First-principles data

According to optPBE-vdW, a (11-20)-oriented surface of Cd2 S1 Se2 Zn1 (P3m1) (film thickness 10.3 Å) has an ionization potential (IP) of 5.93 eV.
According to SCAN+rVV10, the (100) surface of ScInN2 (Pmma) (11.3 Å film) has an ionization potential (IP) of 3.99 eV.
At the DFT-PBEsol level, the (11-20) surface of LiUO3 (R3c) (8.1 Å film) shows an ionization potential (IP) of 3.49 eV.
At the DFT-PBEsol level, a slab cut parallel to the (001) plane of zirconia (film thickness ~8 Å) shows an ionization potential (IP) of 7.16 eV.
At the DFT-HSE06 level, the (100) surface of In2GaAs3 (Cmc21) (4.1 Å film) shows an ionization potential (IP) of 5.76 eV.
At the r2SCAN+SOC level, a (010)-oriented surface of Ca1 Sn2 Te3 (Immm) (film thickness 9.4 Å) shows an ionization potential (IP) of 4.17 eV.
According to WC, a (010)-oriented surface of Br1 Na1 O2 (P21/c) (film thickness 11.3 Å) has an ionization potential (IP) of 4.22 eV.
According to DFT-r2SCAN, a (010)-oriented surface of As1 Ga3 In2 Sb4 (Imm2) (film thickness 6.6 Å) has an ionization potential (IP) of 4.65 eV.